A pair made of a sulfur substitutional on oxygen and a lanthanum substitutional on hafnium in baddeleyite-type HfO$_{2}$ (0 charge state, spin-1/2, at the O site with 3 Hf neighbors at an average distance of 2.08 Å, near-C1 symmetry) was studied in PBEsol on HSE06 geometries (remark: this charge is never the stable one), where its summed spin population Σρ(Hf) equals 0.02 electrons, its summed spin population Σρ(La) equals 0.03 electrons, its summed spin population Σρ(O) equals 0.46 electrons and its summed spin population Σρ(S) equals 0.50 electrons.